{"compound": "Fe6CoSi", "space_group": "R-3m", "system": "double counting: fixed, kelvin: 600", "method": "r2SCAN+DMFT at 600 K with a fixed double counting", "magnetic ions' share of the states at the poorer edge of the gap by DMFT, taken as 0 if there is no gap or a wide band sets it [%]": 0.00}
{"compound": "Co2PdPt3", "space_group": "P4/mmm", "system": "double counting: fixed, kelvin: 600", "method": "r2SCAN+DMFT at 600 K with a fixed double counting", "magnetic ions' share of the states at the poorer edge of the gap by DMFT, taken as 0 if there is no gap or a wide band sets it [%]": 0.00}
{"compound": "half-Heusler MnPtSb", "system": "double counting: fixed, kelvin: 600", "method": "r2SCAN+DMFT at 600 K with a fixed double counting", "magnetic ions' share of the states at the poorer edge of the gap by DMFT, taken as 0 if there is no gap or a wide band sets it [%]": 0.00}
{"compound": "HfCoGe", "space_group": "Pnma", "system": "double counting: fixed, kelvin: 600", "method": "r2SCAN+DMFT at 600 K with a fixed double counting", "magnetic ions' share of the states at the poorer edge of the gap by DMFT, taken as 0 if there is no gap or a wide band sets it [%]": 0.00}